First-principles data

anorpiment (As2S3) [P-1] was studied in r2SCAN+rVV10, where its m_h* along the lightest direction equals 0.78 m0, its effective hole mass m_h* along the direction of largest mass equals 3.17 m0, its energy separation between the VBM and the opposite-spin valence band edge equals 0.00 eV and its energy separation to the next band at the valence band maximum equals 0.54 eV.

Ga2S3 [Imm2] was studied in r2SCAN+rVV10, where its m_h* along the lightest direction equals 0.43 m0, its effective hole mass m_h* along the direction of largest mass equals 21.02 m0, its energy separation between the VBM and the opposite-spin valence band edge equals 0.00 eV and its energy separation to the next band at the valence band maximum equals 0.10 eV.

CsGaSe2 [C2/m, #12] was studied in r2SCAN+rVV10, where its m_h* along the lightest direction equals 1.10 m0, its effective hole mass m_h* along the direction of largest mass equals 3.43 m0, its energy separation between the VBM and the opposite-spin valence band edge equals 0.00 eV and its energy separation to the next band at the valence band maximum equals 0.27 eV.